bare Cu(111) surface relative to amorphous SiO2 with 4.1 OH nm⁻², initial uptake of Hf(NO3)4 after the inhibitor acetic acid (100 Pa; a full layer wherever it stays), precursor at 10 Pa by transition-state theory on r²SCAN+rVV10 (no better than guessing on published processes) (remark: this method missed its lab check on sticking probabilities; first steps on ideal surfaces, not a film's selectivity; one patch of a glass that a learned potential made; the slab has a lower form; this approach missed its lab check on selectivity; uptake on Cu(111) is rough) => orders of magnitude by which uptake on Cu(111) is faster than on SiO2 at 250 °C 2.2